Calculated properties

[r2SCAN ΔSCF on r2SCAN+rVV10 geometries] AlN(0001), with three F for every four top Al atoms, surface Al atom (bonded to 3 N, and to O of the adsorbate; 1.7 Å below the adsorbate-free surface's top heavy atom) beside intact adsorbed MeOH, coverage 1.00 per nm² (remark: its lab check passed, but had no case like this; the slab has an unscreened polarization field; the slab's own field lowers the top's lines by roughly 0.55 eV against the substrate's; a bond of the surface opens): Al 2p3/2 relative binding energy (substrate line set to zero) = 0.34 eV, Al 2p3/2 XPS shift due to initial-state effects, measured from the substrate's own peak = 0.06 eV
[HSE06 ΔSCF on r2SCAN+rVV10 geometries] bare alpha-Al2O3 (0001), surface Al atom (bonded to 3 O, and to F of the adsorbate; 0.3 Å above the adsorbate-free surface's top heavy atom; one of 3 alike) beside the adsorbed product of the step WF5* → WF4* + F* (earlier: WF6 dissociates at its bond to F), coverage 0.73 per nm² (remark: its lab check passed, but had no case like this; the product may have lower forms): Al 2p3/2 relative binding energy (substrate line set to zero) = 0.83 eV